Relaxed structures from a DFT study of Ga on As's site near the interface of Al2O3 on In0.5Ga0.5As(110)

They can include metastable forms and reference structures, such as a clean host or a free molecule. Learned potentials proposed many of the starting structures, and made any amorphous part.

A periodic cell (Al60As53Ga31H4In24O90, charge +1, net moment 1 μB), relaxed in HSE06:
262
Lattice="11.849 0 0 0 12.4576 0 0.4713 -0.3127 30.4117" pbc="T T T"
As 1.623 4.11 0.134
As 1.602 8.206 0.179
As 7.345 8.265 0.163
As 1.598 12.409 0.316
As 7.83 4.158 0.44
Ga 3.072 6.167 0.475
Ga 9.074 1.921 0.632
Ga 8.894 6.478 0.664
Ga 8.922 10.043 0.71
Ga 2.707 10.272 0.822
As 7.739 12.292 0.806
Ga 2.722 2.069 0.86
H 8.549 12.307 2.089
In 0.197 4.098 2.341
In 0.256 8.189 2.428
In 6.04 8.171 2.443
In 6.094 4.124 2.469
In 0.132 12.316 2.491
As 10.475 1.997 2.623
As 4.44 2.074 2.598
As 4.421 6.122 2.562
As 10.428 6.171 2.555
As 4.389 10.212 2.601
As 10.424 10.201 2.632
In 5.82 12.354 2.655
Ga 8.969 1.943 4.616
As 1.667 4.047 4.554
As 7.631 4.03 4.591
Ga 3.101 6.081 4.637
Ga 9.002 6.112 4.612
As 1.718 8.147 4.601
As 7.597 8.165 4.57
Ga 8.958 10.237 4.633
As 1.7 12.322 4.609
As 7.568 12.325 4.633
Ga 3.036 1.979 4.662
Ga 3.046 10.235 4.683
In 11.927 3.992 6.636
In 11.925 8.139 6.633
As 4.411 1.923 6.722
As 10.342 1.906 6.676
In 6.025 3.987 6.668
As 4.43 6.053 6.712
As 10.338 6.065 6.694
In 6.02 8.128 6.668
As 4.434 10.211 6.721
As 10.337 10.221 6.682
In 6.004 12.303 6.726
In 11.938 12.293 6.67
Ga 8.97 1.879 8.735
As 1.646 3.964 8.748
Ga 3.027 6.035 8.746
As 1.661 8.108 8.72
Ga 8.967 10.191 8.738
Ga 3.012 1.892 8.773
As 7.606 3.95 8.758
Ga 8.966 6.032 8.762
As 7.607 8.108 8.76
Ga 3.029 10.181 8.756
As 1.664 12.26 8.767
As 7.601 12.267 8.788
As 10.334 1.842 10.807
As 4.374 1.858 10.847
In 5.982 3.915 10.809
In 11.923 3.923 10.848
As 4.411 6 10.801
As 10.325 5.996 10.85
In 6.001 8.073 10.829
In 11.921 8.076 10.791
As 4.412 10.144 10.809
As 10.325 10.152 10.8
In 5.96 12.247 10.825
In 11.935 12.222 10.857
Ga 8.91 1.806 12.818
Ga 8.881 10.165 12.796
As 1.708 3.894 12.923
As 7.536 3.892 12.924
Ga 3.07 5.977 12.861
Ga 8.88 5.965 12.864
As 1.679 8.037 12.854
As 7.548 8.047 12.95
Ga 3.081 10.093 12.88
As 1.718 12.174 12.928
As 7.514 12.209 12.919
Ga 3.071 1.802 12.959
As 10.465 1.82 14.787
In 11.793 8.068 14.797
As 10.272 10.155 14.794
As 10.261 5.962 14.934
As 4.494 1.745 15.028
In 5.925 3.903 15.009
In 11.946 3.99 14.979
As 4.262 5.944 15.028
As 4.408 10.025 14.979
In 11.945 12.142 14.972
In 5.982 7.947 15.077
In 6.059 12.104 15.123
Ga 8.866 1.52 16.531
Ga 2.386 6.167 16.745
Ga 2.707 9.781 16.757
As 7.839 3.76 16.923
Ga 8.985 10.18 16.862
Ga 2.993 1.722 16.98
As 1.771 12.062 17.007
Ga 9.014 5.965 17.063
As 0.978 8.095 17.109
As 7.593 7.994 17.217
Ga 1.527 3.676 17.283
As 7.553 12.154 17.302
H 7.064 3.546 18.197
H 3.523 9.367 18.16
O 3.501 6.63 18.261
O 10.361 10.23 18.285
O 12.066 3.394 18.722
O 9.949 5.596 18.918
O 10.69 0.821 18.993
O 3.571 1.384 18.983
O 5.056 4.135 19.161
Al 11.025 11.614 19.21
Al 3.872 8.03 19.33
Al 2.217 0.156 19.363
Al 3.905 5.402 19.408
Al 11.368 4.766 19.509
Al 7.1 8.562 19.649
O 5.289 9.14 19.579
Al 9.81 9.281 19.707
O 8.1 10.003 19.672
O 0.803 11.283 19.825
O 8.854 7.812 19.884
Al 11.452 2.047 19.965
Al 4.078 2.748 19.987
O 6.32 11.668 20.132
O 2.821 4.206 20.168
O 3.268 11.249 20.206
O 1.288 1.399 20.35
Al 8.975 6.178 20.298
O 2.299 8.412 20.294
O 4.601 6.703 20.39
Al 4.941 10.666 20.404
O 6.004 2.399 20.496
Al 6.276 4.116 20.459
O 7.359 5.501 20.528
O 0.7 5.775 20.472
Al 1.906 10.144 20.528
O 11.34 8.676 20.656
Al 6.351 0.767 20.845
O 10.718 3.671 20.774
O 10.107 10.905 20.76
Al 8.14 11.288 20.811
Al 0.827 7.522 20.926
O 8.099 0.619 21.126
O 6.784 8.054 21.422
Al 1.78 4.685 21.511
Al 5.915 6.482 21.572
O 10.788 1.307 21.7
O 3.615 2.326 21.715
Al 1.958 1.867 21.875
O 5.438 4.672 21.907
O 9.841 6.042 21.897
Al 11.233 10.078 21.964
O 5.208 0.487 22.1
Al 9.115 1.501 22.208
O 1.248 10.017 22.164
O 5.029 10.251 22.157
Al 10.135 4.299 22.325
O 7.808 10.583 22.433
O 1.159 3.3 22.49
Al 6.523 9.343 22.599
O 8.727 3.207 22.657
O 2.679 5.543 22.726
O 0.604 7.162 22.713
O 1.486 0.589 23.016
Al 4.849 2.053 23.046
Al 10.668 7.263 23.025
Al 11.537 0.517 23.073
O 5.19 6.736 23.148
O 10.471 8.99 23.167
O 11.104 11.339 23.303
Al 4.776 11.674 23.275
Al 4.385 5.142 23.375
O 8.998 0.539 23.706
O 11.147 4.466 23.741
Al 1.998 9.753 23.74
O 6.456 2.019 23.925
Al 2.005 6.71 23.935
O 2.915 8.27 23.86
Al 7.99 11.51 23.995
O 4.323 3.52 24.072
O 4.116 0.817 24.203
Al 7.596 3.342 24.155
O 6.186 8.807 24.218
O 3.245 10.971 24.169
O 6.278 11.761 24.199
Al 0.496 3.09 24.317
O 11.235 1.648 24.387
Al 4.558 7.758 24.419
Al 2.381 0.667 24.55
O 10.168 6.809 24.637
Al 10.754 10.134 24.6
O 6.927 4.81 24.668
O 3.646 6.114 24.921
O 0.729 9.775 24.926
O 2.104 2.352 24.96
O 8.907 10.373 24.962
Al 9.559 1.368 25.225
Al 5.995 0.71 25.314
Al 11.274 5.425 25.281
O 8.846 2.989 25.368
O 0.946 6.48 25.4
Al 3.736 2.895 25.606
O 7.742 0.51 25.945
O 12.132 3.931 25.872
Al 6.587 8.57 25.932
Al 3.357 11.113 26.005
O 2.099 -0.106 26.087
O 7.558 7.073 26.08
O 4.849 8.261 26.141
Al 9.305 7.106 26.169
Al 6.878 5.378 26.3
O 4.968 11.566 26.322
O 5.03 1.881 26.369
O 10.803 10.385 26.377
Al 3.813 5.701 26.66
O 3.021 4.081 26.761
O 10.227 5.72 26.762
O 2.549 9.795 26.841
Al 0.678 10.022 26.782
Al 9.02 10.173 26.786
O 10.114 1.481 26.881
O 7.17 9.892 26.933
O 5.403 5.522 27.088
Al 9.01 3.119 27.166
Al 1.212 6.897 27.158
Al 1.352 3.744 27.283
O 9.476 8.444 27.289
O 2.928 7.051 27.44
O 7.757 4.375 27.492
Al 3.764 8.65 27.527
O 12.174 8.351 27.587
Al 7.955 0.405 27.712
Al 5.795 10.811 27.701
O 0.971 2.039 27.823
Al 1.79 0.384 27.874
O 0.769 5.351 27.96
O 0.517 11.527 27.966
O 9.106 11.535 27.978
Al 4.987 1.281 28.112
Al 11.113 1.919 28.244
O 6.32 -0.049 28.303
O 3.425 0.616 28.306
O 8.062 2.052 28.259
O 10.432 3.572 28.311
Al 10.883 5.276 28.352
O 4.768 9.665 28.484
Al 10.69 8.313 28.625
Al 10.745 11.539 28.795
Al 6.977 3.379 28.858
O 5.457 2.643 29.04
O 10.524 6.665 29.349
O 10.71 0.772 29.501
O 10.591 9.868 29.493
H 4.612 5.868 29.733

A periodic cell (Al60As53Ga31H4In24O90), relaxed in HSE06:
262
Lattice="11.849 0 0 0 12.4576 0 0.4713 -0.3127 30.4117" pbc="T T T"
As 1.615 4.103 0.125
As 1.592 8.199 0.178
As 7.345 8.265 0.156
As 1.589 12.396 0.318
As 7.832 4.161 0.443
Ga 3.064 6.16 0.47
Ga 9.076 1.924 0.627
Ga 8.895 6.481 0.662
Ga 8.92 10.046 0.704
Ga 2.712 2.058 0.847
Ga 2.702 10.262 0.82
As 7.738 12.293 0.801
H 8.543 12.311 2.086
In 0.192 4.091 2.335
In 0.251 8.183 2.431
In 6.037 8.162 2.438
In 6.087 4.116 2.466
In 0.126 12.306 2.495
As 10.47 1.99 2.618
As 4.432 2.064 2.583
As 4.414 6.115 2.554
As 10.424 6.165 2.552
As 4.383 10.201 2.596
As 10.416 10.192 2.63
In 5.813 12.344 2.651
As 1.66 4.035 4.543
Ga 8.96 1.93 4.61
As 7.62 4.016 4.585
Ga 3.095 6.069 4.633
Ga 8.993 6.099 4.61
As 1.71 8.135 4.602
As 7.586 8.151 4.567
Ga 8.949 10.222 4.633
As 1.693 12.309 4.607
As 7.559 12.31 4.626
Ga 3.029 1.966 4.652
Ga 3.039 10.221 4.683
In 11.916 3.975 6.627
In 11.914 8.12 6.638
As 4.4 1.905 6.709
As 10.331 1.888 6.663
In 6.015 3.97 6.668
As 4.419 6.036 6.706
As 10.324 6.047 6.688
In 6.01 8.111 6.672
As 4.421 10.193 6.72
As 10.325 10.203 6.679
In 5.993 12.284 6.724
In 11.928 12.274 6.673
Ga 8.958 1.856 8.726
As 1.629 3.941 8.732
Ga 3.013 6.008 8.745
As 1.643 8.082 8.722
Ga 8.953 10.168 8.742
Ga 2.998 1.873 8.764
As 7.594 3.929 8.751
Ga 8.954 6.012 8.766
As 7.59 8.087 8.762
Ga 3.011 10.155 8.759
As 1.65 12.238 8.766
As 7.586 12.244 8.781
As 4.36 1.833 10.827
As 10.318 1.817 10.783
In 5.965 3.893 10.806
In 11.912 3.9 10.846
As 4.388 5.972 10.796
As 10.308 5.971 10.844
In 5.983 8.042 10.842
In 11.909 8.047 10.807
As 4.385 10.11 10.809
As 10.312 10.126 10.797
In 5.931 12.211 10.817
In 11.92 12.198 10.866
Ga 8.874 1.761 12.785
Ga 8.868 10.131 12.803
Ga 3.036 1.81 12.933
As 1.645 3.869 12.925
As 7.523 3.865 12.905
Ga 3.038 5.926 12.864
Ga 8.879 5.937 12.884
As 1.661 8.004 12.866
Ga 3.052 10.067 12.892
As 1.703 12.157 12.931
As 7.486 12.166 12.898
As 7.534 8.017 12.954
As 10.415 1.777 14.717
In 11.782 7.985 14.83
As 10.281 10.098 14.789
As 10.291 5.853 14.912
As 4.47 1.736 14.992
In 5.9 3.896 14.985
As 4.234 5.925 15.026
As 4.386 10.004 14.987
In 11.916 12.123 14.977
In 12.001 3.841 15.12
In 5.954 7.916 15.079
In 6.023 12.089 15.103
Ga 8.824 1.504 16.465
Ga 2.405 6.101 16.848
Ga 2.681 9.791 16.779
Ga 8.979 10.169 16.844
As 7.82 3.747 16.898
Ga 2.977 1.785 16.961
Ga 9.021 5.95 17.021
As 1.773 12.092 17.001
As 1.001 8.065 17.125
As 7.593 7.98 17.211
Ga 1.578 3.748 17.293
As 7.534 12.137 17.274
H 7.036 3.523 18.165
O 3.613 6.701 18.239
H 3.499 9.424 18.201
O 10.358 10.242 18.278
O 12.104 3.398 18.77
O 9.959 5.595 18.912
O 10.695 0.829 19.005
O 3.595 1.38 19.016
O 5.069 4.148 19.171
Al 11.04 11.624 19.192
Al 2.238 0.172 19.358
Al 3.904 5.417 19.368
Al 3.896 8.052 19.351
Al 11.38 4.772 19.512
Al 7.114 8.564 19.644
O 5.307 9.156 19.59
Al 9.816 9.292 19.7
O 8.104 10.01 19.673
O 0.808 11.281 19.82
O 8.866 7.821 19.884
Al 11.472 2.063 19.951
Al 4.077 2.768 19.987
O 6.331 11.684 20.134
O 2.849 4.23 20.199
O 3.277 11.26 20.219
Al 8.985 6.182 20.284
O 2.311 8.419 20.31
O 1.296 1.392 20.362
O 4.59 6.7 20.413
Al 4.951 10.683 20.404
O 6.019 2.419 20.519
Al 6.281 4.134 20.468
O 7.367 5.514 20.529
O 0.704 5.786 20.489
Al 1.916 10.153 20.522
O 11.343 8.685 20.663
Al 6.359 0.784 20.842
O 10.708 3.687 20.781
O 10.112 10.915 20.757
Al 8.151 11.3 20.805
Al 0.834 7.533 20.924
O 8.108 0.631 21.129
O 6.792 8.061 21.425
Al 1.791 4.699 21.517
Al 5.917 6.492 21.575
O 10.799 1.325 21.708
O 3.625 2.34 21.728
Al 1.97 1.877 21.875
O 5.463 4.682 21.932
O 9.841 6.061 21.899
Al 11.24 10.095 21.956
O 5.226 0.501 22.108
Al 9.126 1.518 22.203
O 1.254 10.035 22.163
O 5.04 10.265 22.16
Al 10.136 4.319 22.323
O 7.814 10.596 22.433
O 1.169 3.309 22.498
Al 6.532 9.352 22.595
O 8.732 3.221 22.666
O 2.679 5.551 22.746
O 0.61 7.182 22.719
O 1.498 0.604 23.026
Al 4.861 2.071 23.043
Al 10.672 7.283 23.016
Al 11.549 0.533 23.072
O 5.196 6.751 23.155
O 10.477 9.01 23.168
O 11.111 11.356 23.303
Al 4.789 11.688 23.275
Al 4.391 5.156 23.377
O 9.001 0.557 23.708
O 11.15 4.48 23.741
Al 2.004 9.77 23.734
O 6.463 2.037 23.936
Al 2.008 6.729 23.936
O 2.92 8.287 23.867
Al 7.996 11.524 23.987
O 4.333 3.536 24.082
O 4.13 0.833 24.209
Al 7.605 3.359 24.156
O 6.194 8.823 24.219
O 3.255 10.985 24.168
O 6.286 11.774 24.208
Al 0.504 3.104 24.311
O 11.246 1.66 24.392
Al 4.563 7.773 24.422
Al 2.395 0.684 24.554
O 10.177 6.827 24.633
Al 10.761 10.152 24.595
O 6.942 4.826 24.679
O 3.655 6.133 24.931
O 0.738 9.796 24.926
O 2.112 2.365 24.973
O 8.912 10.391 24.962
Al 9.57 1.385 25.221
Al 6.004 0.734 25.309
Al 11.28 5.44 25.275
O 8.854 3.003 25.372
O 0.952 6.496 25.403
Al 3.744 2.908 25.609
O 12.141 3.946 25.869
Al 6.595 8.586 25.93
O 7.743 0.528 25.952
Al 3.363 11.118 25.999
O 2.113 -0.093 26.09
O 7.565 7.089 26.084
O 4.857 8.28 26.144
Al 9.313 7.121 26.163
Al 6.886 5.394 26.308
O 4.968 11.573 26.333
O 5.034 1.892 26.376
O 10.809 10.397 26.375
Al 3.823 5.715 26.665
O 3.031 4.095 26.767
O 10.232 5.732 26.757
O 2.554 9.806 26.845
Al 0.684 10.034 26.779
Al 9.025 10.187 26.783
O 10.119 1.491 26.881
O 7.176 9.904 26.937
O 5.413 5.541 27.099
Al 9.014 3.127 27.167
Al 1.22 6.909 27.159
Al 1.36 3.756 27.278
O 9.483 8.457 27.285
O 2.936 7.064 27.446
O 7.764 4.385 27.498
Al 3.772 8.663 27.529
O 12.181 8.363 27.585
Al 7.957 0.416 27.713
Al 5.799 10.82 27.706
O 0.976 2.049 27.818
Al 1.797 0.396 27.87
O 0.775 5.362 27.959
O 0.523 11.539 27.962
O 9.111 11.547 27.977
Al 4.992 1.29 28.116
Al 11.119 1.93 28.242
O 6.324 -0.04 28.311
O 3.426 0.638 28.324
O 8.069 2.062 28.263
O 10.438 3.583 28.309
Al 10.888 5.287 28.345
O 4.775 9.672 28.493
Al 10.696 8.323 28.622
Al 10.751 11.549 28.791
Al 6.984 3.388 28.86
O 5.464 2.653 29.042
O 10.527 6.675 29.344
O 10.716 0.781 29.498
O 10.595 9.877 29.489
H 4.599 5.864 29.723

A periodic cell (Al60As53Ga31H4In24O90, charge -1, net moment 1 μB), relaxed in HSE06:
262
Lattice="11.849 0 0 0 12.4576 0 0.4713 -0.3127 30.4117" pbc="T T T"
As 1.671 4.136 0.142
As 1.643 8.235 0.187
As 7.373 8.262 0.18
As 1.652 12.447 0.304
As 7.825 4.138 0.429
Ga 3.116 6.198 0.484
Ga 9.087 1.903 0.638
Ga 8.911 6.453 0.656
Ga 8.961 10.025 0.721
Ga 2.756 10.305 0.804
As 7.764 12.278 0.823
Ga 2.787 2.107 0.858
H 8.585 12.292 2.099
In 0.249 4.137 2.349
In 0.296 8.225 2.435
In 6.137 4.173 2.497
As 10.463 6.204 2.546
In 6.082 8.22 2.468
In 0.195 12.367 2.487
As 10.515 2.038 2.611
As 4.487 2.123 2.614
As 4.464 6.174 2.573
As 4.433 10.266 2.593
As 10.477 10.25 2.629
In 5.867 12.404 2.692
Ga 9.029 2.027 4.631
As 1.714 4.128 4.562
As 7.687 4.115 4.606
Ga 3.149 6.165 4.65
Ga 9.062 6.195 4.624
As 1.759 8.227 4.61
As 7.657 8.251 4.577
Ga 9.022 10.324 4.647
As 1.749 12.406 4.613
As 7.626 -0.048 4.656
Ga 3.088 2.062 4.683
Ga 3.094 10.316 4.679
In 0.149 -0.039 6.69
As 4.472 2.041 6.735
As 10.396 2.027 6.694
In 0.138 4.108 6.657
In 6.087 4.106 6.696
As 4.489 6.174 6.711
As 10.397 6.184 6.704
In 6.083 8.248 6.682
In 0.137 8.258 6.668
As 4.493 10.331 6.705
As 10.398 10.343 6.694
In 6.068 -0.035 6.765
As 1.718 4.116 8.749
As 1.722 8.268 8.747
As 1.73 -0.039 8.772
As 7.666 -0.035 8.821
Ga 3.09 2.045 8.808
Ga 9.038 2.035 8.783
As 7.668 4.105 8.778
Ga 3.092 6.191 8.757
Ga 9.035 6.185 8.792
As 7.673 8.263 8.761
Ga 3.1 10.34 8.753
Ga 9.033 10.347 8.766
As 10.396 2.04 10.849
As 4.483 6.189 10.789
In 6.068 8.262 10.84
In 11.988 8.274 10.847
As 4.49 10.346 10.781
As 10.383 10.347 10.823
In 6.055 -0.015 10.902
In 11.994 -0.038 10.869
As 4.45 2.04 10.88
In 6.063 4.105 10.858
In 11.997 4.105 10.859
As 10.402 6.184 10.865
Ga 8.939 10.375 12.844
As 1.74 -0.075 12.94
Ga 9.017 2.057 12.928
As 1.8 4.107 12.89
Ga 3.131 6.202 12.852
Ga 9.002 6.195 12.934
As 1.753 8.273 12.893
As 7.628 8.255 12.933
Ga 3.153 10.339 12.854
As 7.62 0.01 12.986
Ga 3.131 1.993 13.008
As 7.62 4.127 12.957
As 4.608 10.391 14.834
In 11.869 -0.066 14.943
As 10.506 2.129 14.915
As 10.283 10.333 14.862
In 5.922 4.087 14.995
In 0.265 4.231 14.993
As 4.355 6.187 14.973
As 10.416 6.228 14.982
In 6.005 8.206 15.019
In 11.961 8.369 14.955
As 4.446 1.968 15.128
In 6.235 0.005 15.262
Ga 2.491 6.393 16.67
Ga 3.079 10.313 16.721
As 1.708 -0.099 16.903
As 7.802 3.905 16.852
Ga 8.936 10.265 16.936
Ga 2.762 2.115 17.041
Ga 8.972 6.049 16.992
Ga 9.373 1.876 17.102
As 1.428 8.531 17.135
As 7.555 8.093 17.165
As 7.79 -0.016 17.404
Ga 1.353 4.188 17.482
H 4.06 10.441 17.968
H 7.042 3.974 18.153
O 3.536 6.592 18.324
O 10.324 9.917 18.311
O 10.491 2.682 18.431
O 9.824 5.487 18.819
Al 11.117 4.274 18.942
O 3.44 1.369 18.981
O 10.436 0.352 19.121
O 4.996 4.035 19.172
Al 11.004 11.258 19.223
Al 2.108 0.128 19.284
Al 3.802 5.261 19.408
Al 3.84 7.822 19.55
Al 7.024 8.433 19.621
O 5.153 8.997 19.58
O 8.039 9.856 19.7
O 0.81 11.138 19.736
Al 9.726 9.069 19.762
Al 11.081 1.742 19.929
O 8.739 7.639 19.892
Al 4.014 2.652 20.01
O 6.266 11.544 20.085
O 2.784 4.062 20.23
O 1.061 1.336 20.252
Al 8.969 6.005 20.268
Al 4.854 10.586 20.329
O 3.209 11.254 20.269
O 2.32 8.376 20.379
O 5.939 2.288 20.487
Al 6.223 4.001 20.451
O 4.524 6.488 20.51
O 7.321 5.372 20.571
O 0.807 5.78 20.56
Al 1.904 10.101 20.559
O 10.853 3.574 20.672
O 11.273 8.505 20.728
Al 6.298 0.65 20.78
O 10.059 10.679 20.796
Al 8.106 11.181 20.778
Al 0.83 7.429 20.99
O 8.027 0.501 21.139
O 6.683 7.94 21.403
Al 1.688 4.62 21.504
Al 5.916 6.32 21.614
O 10.646 1.196 21.712
O 3.518 2.146 21.707
Al 1.82 1.783 21.765
O 9.828 5.921 21.875
O 5.426 4.503 21.955
Al 11.17 9.922 22.002
O 5.214 0.397 22.093
O 4.974 10.169 22.117
Al 8.992 1.405 22.243
Al 10.222 4.181 22.213
O 1.182 9.943 22.171
O 7.749 10.471 22.415
O 1.107 3.196 22.504
O 8.733 3.138 22.623
Al 6.447 9.243 22.559
O 2.621 5.407 22.784
O 0.578 7.139 22.808
O 1.4 0.506 22.96
Al 4.803 1.963 22.999
Al 10.63 7.149 23.007
Al 11.455 0.415 23.061
O 5.179 6.595 23.184
O 10.4 8.874 23.222
Al 4.747 11.589 23.244
O 11.035 11.233 23.314
Al 4.321 5.022 23.371
O 8.927 0.431 23.727
O 11.121 4.373 23.716
Al 1.95 9.646 23.733
O 6.44 1.96 23.892
O 2.89 8.176 23.871
Al 1.962 6.612 23.95
Al 7.943 11.381 23.96
Al 7.588 3.294 24.115
O 4.279 3.406 24.07
O 3.19 10.89 24.136
O 4.084 0.728 24.181
O 6.134 8.723 24.198
O 6.243 11.679 24.203
Al 0.458 2.989 24.284
O 11.176 1.55 24.377
Al 4.524 7.643 24.424
Al 2.336 0.565 24.48
O 10.117 6.692 24.625
Al 10.708 10.039 24.617
O 6.91 4.736 24.679
O 3.612 6.025 24.946
O 0.688 9.688 24.933
O 2.052 2.236 24.964
O 8.858 10.286 24.978
Al 9.505 1.28 25.225
Al 5.995 0.675 25.263
Al 11.228 5.325 25.257
O 8.81 2.911 25.358
O 0.906 6.376 25.42
Al 3.685 2.774 25.586
O 12.082 3.83 25.852
Al 6.55 8.495 25.912
O 2.047 -0.198 26.039
O 7.698 0.469 25.965
Al 3.309 11.024 25.97
O 7.518 6.996 26.082
O 4.821 8.169 26.146
Al 9.268 7.013 26.152
O 5.012 1.794 26.349
Al 6.84 5.297 26.305
O 4.913 11.441 26.322
O 10.765 10.305 26.397
O 2.991 3.977 26.748
Al 3.783 5.602 26.669
O 10.19 5.631 26.759
O 2.516 9.707 26.834
Al 0.651 9.937 26.779
Al 8.973 10.088 26.793
O 10.077 1.403 26.878
O 7.13 9.802 26.938
O 5.372 5.428 27.112
Al 8.972 3.032 27.158
Al 1.315 3.659 27.24
Al 1.18 6.803 27.156
O 9.443 8.354 27.277
O 7.723 4.288 27.494
O 2.896 6.957 27.453
Al 3.731 8.563 27.527
O 12.149 8.264 27.589
Al 7.905 0.329 27.721
Al 5.744 10.718 27.696
Al 1.757 0.317 27.815
O 0.938 1.97 27.816
O 0.737 5.252 27.955
O 0.5 11.454 27.959
O 9.062 11.46 27.979
Al 4.959 1.195 28.085
O 3.386 0.553 28.248
Al 11.081 1.844 28.232
O 6.274 -0.14 28.304
O 8.037 1.972 28.281
O 10.395 3.491 28.311
Al 10.851 5.192 28.341
O 4.732 9.57 28.502
Al 10.658 8.241 28.61
Al 10.718 11.471 28.764
Al 6.949 3.3 28.862
O 5.432 2.546 29.038
O 10.511 6.591 29.34
O 10.699 0.696 29.49
O 10.58 9.803 29.472
H 4.662 5.897 29.746
